Computed values

crystal & symmetry & system & functional & calculated electronic band gap [eV] & lab value \\
\hline
cubic Ga₄AsP₃ & No. 215 & ε_[110] = -1.2%, uniaxial & HSE06@PBE & 1.86 & GaP0.75As0.25 (alloy, F-43m): band gap 2.12 eV (300 K, indirect, single-crystal epitaxial film, optical measurement) \\
beta-P₄S₅ & - & under 3 GPa pressure & DFT-HSE06 & 2.95 & - \\